Calculated properties

- YTiCu3Pd3 (Pm): r²SCAN volume 15 Å³/atom
- orthorhombic CsNa2TaSe2S2 (Fmm2): PBEsol average high-frequency dielectric constant 4.344, n_avg (long-wavelength limit, mean over directions) 2.084